Simulation summary

Al6N5Sb (space group R3)
functional: DFT (PBEsol)
remark: doubtful
average high-frequency dielectric constant: 7.107
directionally averaged long-wavelength refractive index: 2.666

ZrTeClI (space group #160)
functional: r2SCAN+D3(BJ)
m<sub>e</sub>*: 1.15 m_0

ordered Sn<sub>0.25</sub>Si<sub>0.75</sub>C<sub>2</sub> (space group #156)
functional: GFN1-xTB (tight binding)
average DOS within approximately ±0.4 eV of the Fermi level: 0.117 states/eV per atom

IrCoZn<sub>6</sub> (space group #25)
functional: r2SCAN+rVV10
calculated band gap E<sub>g</sub>: 0.00 eV

Cr<sub>3</sub>Pd (space group #223)
functional: RPA@r2SCAN
formation enthalpy: 0.16 eV/atom

high tridymite (silica)
functional: r2SCAN meta-GGA
remark: doubtful
harmonic mean of the directional hole effective masses: 1.471 m_0

Ta3Os (space group Pm-3n)
functional: mBEEF
average DOS within approximately ±0.2 eV of the Fermi level: 0.561 states/eV per atom

KAuSe2 (space group P4/mbm)
functional: HSE06 hybrid DFT
calculated E<sub>g</sub>^dir: 1.954 eV

Li<sub>2</sub>ZnSiS<sub>2</sub>Te<sub>2</sub> (space group #5)
functional: rSCAN
remark: doubtful: it includes the strain energy of another functional's geometry
formation enthalpy: -0.86 eV/atom

Ti<sub>3</sub>Pt<sub>3</sub>GeSi<sub>2</sub> (space group #44)
functional: SevenNet-0 (machine-learned potential)
volume per atom: 17.4 Å³/atom

C<sub>32</sub>H<sub>22</sub>CuN<sub>8</sub>O<sub>4</sub>S<sub>4</sub> (space group #1)
functional: LDA+U
maximum atom-resolved spin moment: 0.309 μB

SrFe<sub>2</sub>ZrO<sub>6</sub> (space group #123)
functional: WC
average DOS within approximately ±0.2 eV of the Fermi level: 0.479 states/eV per atom
spin polarization ratio near the Fermi energy: -59.40 %
maximum atom-resolved spin moment: 2.089 μB

FeZn<sub>2</sub>Al<sub>6</sub> (space group #189), +0.5% isotropic strain within the (0001) plane
functional: r2SCAN meta-GGA
perpendicular strain ε<sub>⊥</sub> along the (0001) normal: -0.342 %

Ni<sub>7</sub>Sn (space group #187), -3.6% isotropic strain within the (0001) plane
functional: SevenNet-0 (machine-learned potential)
volume per atom: 11.3 Å³/atom

CmPt<sub>2</sub> (space group #227), at a pressure of 6 GPa
functional: HSE06 hybrid DFT
volume per atom: 18.4 Å³/atom

Cd<sub>4</sub>ZnSeTe<sub>4</sub> (space group #8)
functional: HSE06 hybrid DFT
calculated E<sub>g</sub>^dir: 1.601 eV

Bi2InO4F (space group C2/m), +1.6% biaxial strain in the (001) plane
functional: HSE06 hybrid DFT
lowest photon energy hν with α ≥ 10 μm⁻¹: 4.358 eV
power reflection coefficient at 589 nm: 15.72 %
index of refraction n for 589 nm light: 2.314
k at 589 nm: 0.000
index of refraction n for 193 nm light: 2.341
k at 193 nm: 1.421

Fr<sub>3</sub>CuAg<sub>2</sub>P<sub>2</sub> (space group #12)
functional: rev-vdW-DF2
calculated band gap E<sub>g</sub>: 1.15 eV

Zr4MoGa3 (space group I4/mcm)
functional: r2SCAN meta-GGA
volume per atom: 18.7 Å³/atom

Pb2STe (space group R3m)
functional: r2SCAN meta-GGA
calculated E<sub>g</sub>^dir: 0.871 eV

MoPd<sub>3</sub>Rh<sub>5</sub> (space group #44)
functional: MS-PBEl
calculated band gap E<sub>g</sub>: 0.00 eV

PbSiP<sub>2</sub> (space group #122)
functional: PET-MAD-S 1.6 (machine-learned potential)
formation enthalpy: -0.05 eV/atom

NbCoGe (space group #62)
functional: OFR2
remark: doubtful: it includes the strain energy of another functional's geometry
formation enthalpy: -0.48 eV/atom

Fe6C3N2 (space group R-3m)
functional: DFT (PBEsol)
formation enthalpy: 0.08 eV/atom